Relaxed structures from a DFT study of randomly placed Zn atoms on Si sites in TiSi2 (Fddd); 6.2 per 100 lattice sites, or 9% of the Si sites

They can include metastable forms, forms that only their symmetry keeps from distorting, and reference structures, such as a clean host or a free molecule. Many lattices were held, and may come from another functional. Learned potentials proposed many of the starting structures, and made any amorphous part.

A periodic cell (127 Si, 70 Ti and 13 Zn atoms), relaxed in PBEsol with the lattice free:
210
Lattice="-4.7778 -12.2964 4.2713 4.7882 4.1085 12.8535 -11.9626 8.2092 4.2841" pbc="T T T"
Si -1.195 -3.392 2.145
Ti -3.575 -2.048 2.127
Si -1.201 -0.71 2.148
Si -3.594 0.697 2.124
Ti -4.821 -8.175 4.196
Si -7.229 -1.357 4.247
Ti -4.811 0.004 4.212
Ti -7.187 4.13 4.219
Si -4.775 -10.911 4.299
Si -2.419 -6.872 4.288
Si -4.769 -5.434 4.272
Ti -7.098 -4.088 4.267
Ti -2.39 -4.099 4.283
Si -4.757 -2.713 4.276
Si -2.393 -1.352 4.271
Ti 0.001 -0.005 4.281
Si -2.413 1.32 4.301
Si -7.16 1.384 4.291
Si -9.565 2.795 4.285
Si -4.804 2.759 4.27
Si -9.555 5.454 4.308
Ti -6.023 -10.277 6.415
Si -8.37 -8.913 6.417
Zn -3.626 -8.885 6.383
Si -10.728 -7.46 6.379
Si -5.929 -7.524 6.402
Ti -3.579 -6.097 6.418
Si -10.745 -4.76 6.404
Si -5.967 -4.815 6.42
Si -1.209 -4.801 6.425
Si -8.391 -3.44 6.379
Si -3.582 -3.352 6.413
Ti -5.999 -2.054 6.383
Ti -1.161 -2.06 6.422
Ti -10.797 -2.041 6.432
Si -13.182 -0.7 6.39
Si -8.41 -0.742 6.374
Zn -3.582 -0.674 6.406
Si -10.776 0.706 6.408
Si -5.927 0.699 6.386
Si -1.237 0.675 6.418
Ti -8.412 2.013 6.429
Ti 1.187 2.037 6.384
Ti -13.165 2.054 6.423
Ti -3.564 2.106 6.424
Si -10.768 3.402 6.429
Si -1.159 3.377 6.434
Si -8.317 4.774 6.425
Si -3.626 4.798 6.433
Ti -10.757 6.164 6.436
Ti -5.96 6.188 6.355
Ti -8.326 -6.166 6.477
Zn -6.018 3.42 6.466
Si -4.783 -9.554 8.545
Si -4.754 -6.888 8.547
Si -11.942 -5.405 8.535
Ti -9.524 -4.126 8.522
Ti -4.766 -4.103 8.546
Si -7.158 -2.785 8.499
Si -2.402 -2.716 8.54
Si -9.581 -1.391 8.547
Si -14.377 -1.318 8.531
Ti -11.999 0.015 8.497
Ti -7.166 -0.023 8.468
Si -4.776 1.354 8.533
Si -2.384 5.437 8.549
Ti -7.169 -8.202 8.559
Ti -2.396 -8.19 8.552
Si -9.563 -6.883 8.563
Si -7.144 -5.461 8.582
Si -2.389 -5.432 8.557
Ti -14.366 -4.085 8.587
Ti -0.001 -4.097 8.561
Si -11.962 -2.709 8.552
Si -4.784 -1.335 8.556
Si 0.005 -1.328 8.573
Ti -2.393 0.003 8.611
Si -9.605 1.311 8.581
Zn 0.007 1.357 8.572
Si -7.208 2.714 8.608
Si -2.314 2.728 8.57
Si 2.347 2.716 8.592
Si -11.983 2.758 8.557
Ti -9.607 4.086 8.582
Ti -4.713 4.082 8.641
Ti 0.009 4.168 8.57
Si -11.959 5.457 8.568
Zn -7.145 5.453 8.59
Si -9.509 6.834 8.573
Ti -8.315 -2.124 10.625
Si -3.524 -7.508 10.709
Ti -5.949 -6.156 10.702
Ti -1.199 -6.075 10.7
Si -13.107 -4.788 10.7
Si -8.393 -4.813 10.705
Si -3.577 -4.791 10.691
Si -15.56 -3.37 10.716
Si -5.961 -3.372 10.689
Si -1.193 -3.356 10.689
Zn -10.748 -3.301 10.679
Ti -13.181 -2.044 10.684
Ti -3.57 -2.026 10.695
Ti 1.205 -2.04 10.717
Zn -10.696 -0.656 10.704
Si -6.009 -0.673 10.65
Si -1.161 -0.659 10.709
Zn -8.383 0.647 10.746
Si -13.164 0.67 10.685
Si -3.577 0.723 10.694
Si 1.21 0.718 10.725
Ti -10.808 2.11 10.713
Ti -5.946 2.063 10.715
Si -8.353 3.413 10.707
Si -3.548 3.404 10.729
Si 1.198 3.383 10.697
Si -10.765 4.84 10.72
Si -5.982 4.813 10.746
Si -1.175 4.817 10.708
Ti -3.548 6.14 10.688
Si -10.767 7.535 10.722
Zn -5.985 7.485 10.725
Si -8.338 8.907 10.729
Ti -1.193 2.066 10.761
Ti -8.419 6.162 10.785
Si -2.358 -6.873 12.835
Si -9.615 -5.446 12.811
Si -4.759 -5.406 12.833
Si -0.006 -5.418 12.846
Ti -7.158 -4.127 12.83
Ti -2.391 -4.074 12.828
Ti -11.982 -4.025 12.838
Si -14.343 -2.705 12.843
Si -4.817 -2.699 12.813
Si -0.004 -2.738 12.839
Si -11.948 -1.333 12.838
Zn -7.203 -1.291 12.819
Ti -4.747 0.034 12.815
Si -2.367 1.348 12.842
Si -9.561 2.74 12.838
Si -4.78 2.777 12.845
Ti -2.379 4.111 12.848
Si 0.012 5.444 12.839
Si -4.795 5.505 12.835
Si -2.389 6.888 12.838
Si -7.178 9.575 12.849
Si -9.523 -2.691 12.861
Si -2.386 -1.33 12.851
Ti 0.019 0.009 12.859
Si -11.989 1.314 12.855
Si 2.402 1.346 12.85
Si -7.17 1.361 12.881
Si 0.02 2.767 12.858
Ti -7.176 4.107 12.875
Ti 2.394 4.104 12.859
Si -9.572 5.439 12.886
Si -7.155 6.87 12.892
Ti -9.536 8.186 12.865
Ti -4.753 8.25 12.904
Ti -9.61 0.053 12.998
Ti -3.554 2.073 14.921
Si -1.201 -7.478 15.021
Ti -3.582 -6.137 14.971
Si -5.966 -4.795 14.969
Si -1.217 -4.792 14.959
Si -8.389 -3.41 14.962
Si 1.198 -3.382 14.96
Si -3.601 -3.338 14.976
Ti -5.979 -2.051 14.974
Ti -10.729 -2.005 15.006
Ti -1.183 -2.033 14.993
Zn -13.16 -0.672 15.027
Si -8.358 -0.704 15.042
Si -3.598 -0.657 14.99
Si 1.211 -0.688 14.996
Si -5.978 0.655 14.966
Si -1.176 0.723 14.98
Ti -8.393 2.065 15.004
Si -10.771 3.416 14.983
Si -5.954 3.374 15
Si -1.198 3.408 14.976
Si -8.363 4.811 15.001
Si -3.58 4.825 14.979
Ti -5.966 6.156 15.017
Ti -1.188 6.159 14.969
Si -8.353 7.507 15.007
Si -3.575 7.5 14.99
Si -5.983 8.915 15.015
Ti -8.358 10.272 15.013
Si -10.849 0.715 15.058
Si -2.39 -5.417 17.115
Ti -4.772 -4.13 17.11
Si -7.122 -2.697 17.133
Si -2.43 -2.714 17.127
Zn -4.757 -1.302 17.144
Zn -4.772 1.349 17.098
Si -9.581 1.372 17.147
Si -7.135 2.746 17.119
Ti -9.575 4.122 17.117
Ti -4.788 4.172 17.115
Si -7.183 5.458 17.14
Si -9.561 6.873 17.135
Si -9.568 -1.309 17.156
Ti -11.948 0.022 17.227
Ti -7.227 0.031 17.156
Ti -7.173 8.216 17.151
Si -7.176 10.973 17.16
Ti -8.364 -2.042 19.275
Si -10.753 -0.683 19.314
Si -8.378 0.722 19.303
Ti -10.787 2.07 19.263

A periodic cell (127 Si, 70 Ti and 13 Zn atoms), relaxed in PBEsol with the lattice free:
210
Lattice="-11.9656 -4.1093 -0.0013 2.3868 -12.3071 8.5674 -2.3851 8.1997 12.8432" pbc="T T T"
Ti -10.764 -6.157 2.137
Si -8.377 -4.814 2.134
Si -10.766 -3.396 2.126
Si -1.188 -3.379 2.114
Ti -8.376 -2.05 2.116
Si -5.956 -0.732 2.123
Si -5.964 -3.361 2.157
Ti -3.551 -2.055 2.207
Si -1.181 -0.701 2.169
Ti -2.379 -4.021 4.246
Si -7.184 -1.339 4.236
Ti -9.608 -8.197 4.261
Si -7.148 -6.904 4.275
Zn -2.378 -6.813 4.284
Si -9.563 -5.464 4.258
Si -4.711 -5.452 4.326
Si -0.064 -5.47 4.277
Ti -11.933 -4.108 4.286
Ti -7.171 -4.128 4.281
Si -9.558 -2.769 4.261
Si -4.785 -2.751 4.294
Si 0.005 -2.758 4.283
Si -11.931 -1.321 4.278
Si -2.404 -1.334 4.33
Ti -4.787 0.022 4.257
Si -2.365 1.348 4.253
Ti -4.753 -8.183 4.35
Si -8.368 -11.566 6.405
Ti -10.785 -10.254 6.422
Ti -5.989 -10.27 6.431
Ti -1.211 -10.241 6.432
Si -3.572 -8.918 6.437
Si 1.206 -8.914 6.438
Si -10.773 -7.512 6.411
Si -1.199 -7.495 6.446
Ti -8.348 -6.149 6.356
Si -10.731 -4.858 6.442
Si -5.943 -4.788 6.438
Si -1.275 -4.788 6.414
Si -8.362 -3.391 6.415
Ti -10.763 -2.123 6.408
Ti -6.056 -2.022 6.363
Ti -1.168 -2.03 6.436
Si -8.437 -0.674 6.392
Si -3.626 -0.668 6.402
Zn -10.766 0.679 6.414
Si -5.971 0.681 6.417
Si -1.18 0.714 6.391
Ti -3.545 2.066 6.364
Si -1.137 3.425 6.414
Si -8.408 -8.869 6.458
Si -5.997 -7.556 6.458
Ti -3.62 -6.203 6.513
Zn -3.633 -3.373 6.477
Si -7.178 -13.656 8.549
Zn -2.358 -13.73 8.526
Ti -4.803 -12.354 8.547
Ti -9.564 -12.3 8.549
Zn -4.757 -1.403 8.537
Si -9.609 -1.313 8.525
Ti -7.23 -0.021 8.546
Ti -2.339 -0.006 8.488
Si -2.444 2.733 8.546
Ti -4.763 4.147 8.51
Si -9.564 -15.062 8.561
Ti 0.018 -12.295 8.61
Si -2.435 -10.965 8.569
Si -7.14 -10.934 8.574
Zn -4.765 -9.576 8.597
Si 0.023 -9.578 8.553
Si -9.574 -9.544 8.555
Ti -7.189 -8.222 8.6
Ti -2.357 -8.194 8.582
Si -4.812 -6.918 8.605
Si 0.003 -6.861 8.558
Zn -9.584 -6.835 8.557
Si -11.904 -5.491 8.57
Si -7.234 -5.484 8.564
Si -2.415 -5.428 8.583
Ti -4.826 -4.201 8.649
Ti -0.045 -4.129 8.56
Ti -9.567 -4.035 8.563
Si -11.974 -2.783 8.568
Si -7.13 -2.745 8.555
Si -2.414 -2.708 8.624
Ti -11.998 -0.023 8.605
Si -9.591 1.345 8.571
Zn -4.776 1.302 8.56
Si -7.103 2.732 8.589
Si -8.375 -13.009 10.672
Si -5.949 -11.59 10.676
Si -1.204 -11.63 10.689
Ti -8.374 -10.257 10.696
Ti 1.214 -10.248 10.704
Si -10.758 -8.884 10.684
Si -1.178 -8.927 10.702
Si -3.603 -7.553 10.707
Si -8.382 -7.493 10.728
Si 1.208 -7.484 10.696
Ti -1.195 -6.163 10.697
Ti -5.988 -6.147 10.72
Si -8.405 -4.823 10.697
Si -3.587 -4.826 10.742
Si -10.822 -3.439 10.706
Si -5.998 -3.383 10.717
Si -1.202 -3.388 10.716
Ti -8.401 -2.065 10.663
Si -10.778 -0.717 10.683
Si -5.968 -0.718 10.693
Zn -1.193 -0.694 10.724
Si -3.559 0.63 10.685
Si -13.169 0.727 10.701
Si -8.396 0.704 10.682
Ti -10.775 2.043 10.711
Ti -1.205 2.114 10.675
Si -8.322 3.415 10.704
Si -3.666 3.372 10.677
Zn -6.022 4.813 10.728
Ti -3.566 6.108 10.701
Ti -3.559 -10.282 10.772
Si -5.975 -8.907 10.753
Ti -10.76 -6.166 10.775
Ti -3.6 -2.097 10.797
Ti -6.01 1.98 10.773
Ti -7.166 -12.315 12.766
Si -9.564 -10.967 12.828
Si -2.376 -9.545 12.846
Ti -9.575 -8.209 12.85
Ti 0.01 -8.207 12.834
Si -2.393 -6.857 12.837
Si -0.003 -5.444 12.823
Si -9.555 -2.734 12.827
Si -7.179 -1.375 12.801
Si -11.983 -1.335 12.808
Ti -9.61 -0.008 12.778
Si -2.383 1.312 12.788
Si -9.575 2.754 12.843
Si -4.801 2.76 12.827
Ti -11.953 4.088 12.836
Ti -2.405 4.088 12.812
Si -9.5 5.44 12.834
Si -2.396 6.875 12.833
Si -4.79 -10.963 12.875
Si -7.185 -9.586 12.864
Ti -4.777 -8.221 12.875
Si -7.179 -6.887 12.855
Si -4.794 -5.471 12.859
Si -9.566 -5.444 12.872
Ti -11.932 -4.089 12.913
Ti -7.189 -4.126 12.853
Ti -2.402 -4.103 12.851
Si -4.803 -2.772 12.884
Si -0.027 -2.721 12.857
Si -2.392 -1.346 12.903
Ti -4.79 -0.013 12.851
Si -11.958 1.337 12.852
Si -7.213 1.256 12.892
Ti -7.2 3.986 12.919
Si -4.83 5.461 12.867
Ti -10.841 -2.103 14.904
Ti -3.565 2.049 14.915
Ti -10.795 -10.233 14.974
Ti -5.953 -10.23 15.014
Si -8.377 -8.933 14.989
Si -3.559 -8.943 14.998
Si -10.764 -7.499 14.968
Si -5.971 -7.499 15
Si -1.18 -7.492 14.964
Ti -8.375 -6.16 14.989
Ti -3.58 -6.155 14.984
Si -10.776 -4.837 15.013
Si -5.989 -4.816 14.991
Si -1.208 -4.802 14.972
Si -8.404 -3.374 14.985
Si -3.578 -3.396 15.007
Ti -5.97 -2.083 15.003
Ti -1.193 -2.056 15.014
Si -13.176 -0.726 14.964
Zn -8.355 -0.683 14.959
Si -3.604 -0.681 15.019
Si -10.697 0.628 14.993
Si -6.006 0.668 14.989
Si -1.218 0.7 15.004
Ti -8.366 2.106 15.01
Si -5.94 3.363 15.02
Si -9.564 -9.597 17.113
Ti -7.169 -8.219 17.125
Si -9.566 -6.901 17.12
Si 0.001 -6.879 17.114
Si -4.771 -6.85 17.108
Si -7.187 -5.443 17.1
Ti -9.575 -4.157 17.125
Ti -4.802 -4.092 17.121
Ti 0.027 -4.127 17.059
Si -2.388 -2.773 17.128
Si -11.94 -2.745 17.12
Si -7.252 -2.685 17.103
Zn -9.623 -1.375 17.117
Si -4.782 -1.332 17.144
Ti -2.36 -0.018 17.149
Si -11.971 -5.502 17.154
Si -2.396 -5.442 17.154
Ti -6.034 -6.14 19.197
Si -3.546 -4.77 19.247
Si -10.805 -8.883 19.256
Si -8.366 -7.51 19.269
Ti -10.728 -6.141 19.26
Si -8.379 -4.816 19.256
Si -5.983 -3.402 19.283
Zn -1.167 -3.408 19.256

A periodic cell (127 Si, 70 Ti and 13 Zn atoms), relaxed in PBEsol with the lattice free:
210
Lattice="-11.9626 0.0013 -4.2853 -2.3924 -12.3007 8.5741 -2.3921 8.1942 12.8519" pbc="T T T"
Ti -10.792 -2.045 -2.086
Si -8.352 -0.68 -2.13
Si -10.779 0.716 -2.13
Si -11.938 -5.446 -0.035
Ti -9.556 -4.1 0.002
Si -11.98 -2.792 0.016
Si -7.182 -2.797 0.009
Si -9.564 -1.337 -0.002
Si -4.785 -1.318 0.01
Ti -11.973 -0.003 -0.008
Ti -2.394 0.01 0.004
Si -9.527 1.377 -0.012
Ti -7.195 -0.079 0.058
Si -13.154 -7.46 2.122
Ti -10.724 -6.165 2.143
Zn -13.125 -4.787 2.124
Si -8.356 -4.812 2.142
Si -10.781 -3.411 2.13
Si -5.968 -3.398 2.143
Ti -3.585 -2.063 2.14
Ti -13.16 -2.001 2.121
Ti -8.364 -2.047 2.124
Si -10.778 -0.713 2.127
Si -1.198 -0.727 2.134
Si -13.161 0.723 2.125
Si -8.369 0.728 2.121
Si -3.607 0.718 2.139
Ti -10.784 2.041 2.131
Si -5.975 -0.71 2.172
Ti -5.969 2.04 2.215
Si -13.165 3.396 2.166
Ti -2.414 -4.097 4.222
Ti -9.595 0.029 4.216
Si -11.975 -9.494 4.253
Ti -9.607 -8.161 4.269
Si -7.174 -6.883 4.288
Si -12.029 -6.759 4.268
Si -9.556 -5.425 4.295
Si -4.791 -5.438 4.264
Ti -7.165 -4.104 4.283
Ti -11.854 -4.049 4.302
Si -4.771 -2.76 4.292
Si -9.527 -2.713 4.285
Si -7.171 -1.35 4.268
Si -11.964 -1.347 4.274
Si -2.403 -1.341 4.274
Ti -4.786 0.013 4.292
Si -11.978 1.322 4.3
Si -7.204 1.331 4.299
Si -2.411 1.339 4.29
Si -9.594 2.77 4.258
Si -4.786 2.767 4.314
Ti -11.969 4.113 4.286
Ti -7.191 4.091 4.286
Ti -10.848 -10.243 6.34
Zn -8.397 -11.593 6.415
Si -13.234 -8.888 6.416
Si -8.381 -8.928 6.42
Si -3.587 -8.92 6.417
Si -10.764 -7.524 6.43
Si -5.993 -7.53 6.42
Ti -8.373 -6.157 6.427
Ti -3.639 -6.191 6.354
Si -5.978 -4.821 6.426
Zn -13.18 -3.402 6.441
Si -8.356 -3.405 6.432
Ti -10.733 -2.091 6.425
Ti -5.955 -2.084 6.421
Zn -13.16 -0.731 6.422
Zn -8.381 -0.7 6.39
Si -3.613 -0.729 6.419
Si -10.765 0.645 6.423
Si -6.05 0.679 6.428
Ti -3.595 2.035 6.442
Ti -13.156 2.088 6.43
Ti -8.414 2.09 6.37
Si -10.781 3.412 6.435
Si -5.996 3.39 6.429
Si -13.146 4.833 6.423
Si -8.384 4.805 6.444
Ti -5.926 -10.248 6.514
Ti -13.102 -6.184 6.512
Si -10.789 -4.797 6.451
Si -3.502 -3.474 6.458
Zn -9.568 -9.597 8.539
Ti -2.373 -8.225 8.498
Si -4.747 -6.807 8.545
Si -4.791 -1.332 8.549
Ti -2.42 0.017 8.504
Si -14.325 1.307 8.547
Si -2.408 -10.963 8.575
Si -7.248 -10.921 8.61
Si -14.385 -9.525 8.562
Si -4.769 -9.512 8.619
Ti -12.006 -8.178 8.558
Ti -7.144 -8.185 8.583
Si -9.576 -6.89 8.563
Si -14.388 -6.85 8.606
Si -11.977 -5.419 8.596
Si -7.184 -5.449 8.562
Zn -2.397 -5.442 8.61
Ti -14.39 -4.103 8.648
Ti -9.566 -4.107 8.572
Ti -4.82 -4.078 8.581
Si -11.981 -2.71 8.576
Si -7.189 -2.724 8.567
Si -2.343 -2.746 8.558
Si -14.333 -1.373 8.57
Si -9.57 -1.341 8.583
Ti -7.18 -0.058 8.572
Ti -11.93 0.019 8.622
Si -9.501 1.326 8.551
Si -4.853 1.348 8.586
Zn -7.147 2.721 8.571
Si -11.95 2.77 8.57
Si -2.403 2.753 8.579
Ti -9.553 4.034 8.58
Ti -14.358 4.084 8.558
Ti -4.76 4.117 8.575
Si -7.223 5.437 8.572
Si -2.389 5.436 8.583
Zn -11.901 5.501 8.564
Si -14.294 6.818 8.57
Zn -9.611 6.824 8.56
Ti -3.597 -10.304 10.727
Si -10.77 -8.914 10.703
Si -5.938 -8.877 10.741
Si -13.176 -7.494 10.708
Si -8.396 -7.532 10.702
Zn -3.588 -7.48 10.709
Ti -10.766 -6.15 10.7
Ti -6.027 -6.139 10.709
Si -13.165 -4.801 10.731
Si -8.39 -4.818 10.71
Si -10.783 -3.396 10.697
Si -5.999 -3.401 10.722
Ti -13.162 -2.059 10.736
Ti -8.393 -2.08 10.72
Ti -3.628 -2.082 10.701
Si -10.74 -0.723 10.714
Si -3.591 0.646 10.705
Si -13.147 0.702 10.723
Si -8.299 0.67 10.723
Ti -10.749 2.017 10.699
Si -13.132 3.415 10.692
Si -8.354 3.353 10.73
Si -3.581 3.39 10.711
Si -10.749 4.808 10.716
Si -5.991 4.79 10.693
Ti -3.587 6.153 10.715
Si -6.031 7.516 10.719
Si -3.562 -4.787 10.759
Zn -5.982 -0.708 10.75
Ti -5.944 2.074 10.779
Ti -8.346 6.092 10.771
Si -11.954 -6.86 12.82
Si -4.784 -5.473 12.839
Si -14.373 -5.438 12.833
Ti -11.968 -4.097 12.845
Si -9.567 -2.77 12.835
Si -11.961 -1.342 12.838
Si -9.55 2.741 12.846
Si -4.779 5.447 12.841
Ti -4.811 -8.204 12.925
Si -7.194 -6.87 12.86
Si -9.581 -5.454 12.856
Ti -7.186 -4.111 12.852
Si -14.359 -2.76 12.874
Si -4.811 -2.721 12.859
Si -7.18 -1.349 12.888
Ti -14.344 -0.002 12.853
Ti -9.562 -0.008 12.855
Ti -4.75 0.024 12.915
Si -11.942 1.34 12.851
Si -7.154 1.319 12.865
Si -4.765 2.764 12.865
Ti -7.166 4.094 12.853
Ti -13.158 -6.15 14.881
Ti -10.777 -2.06 14.922
Si -5.997 -7.484 15.018
Ti -8.378 -6.147 15.013
Ti -3.61 -6.14 15.009
Si -15.534 -4.82 15.011
Si -10.785 -4.821 14.965
Si -5.989 -4.805 15.002
Si -13.134 -3.418 15.014
Si -8.385 -3.378 14.992
Si -3.613 -3.389 15.021
Ti -15.559 -2.051 15.005
Ti -5.98 -2.061 15.025
Si -13.155 -0.717 14.982
Si -8.368 -0.726 15
Si -3.568 -0.72 15.005
Si -10.736 0.666 15.011
Si -5.971 0.686 15.015
Ti -8.368 2.03 14.996
Ti -3.571 2.035 14.971
Si -5.979 3.377 14.975
Si -3.582 4.802 14.974
Ti -9.54 -4.168 17.078
Si -11.901 -2.712 17.095
Si -4.774 -1.343 17.148
Ti -7.14 0.021 17.144
Si -4.743 1.376 17.128
Si -7.188 -5.439 17.161
Ti -4.797 -4.101 17.153
Ti -14.378 -4.012 17.15
Si -7.233 -2.727 17.152
Zn -9.579 -1.388 17.164
Si -5.991 -3.405 19.287
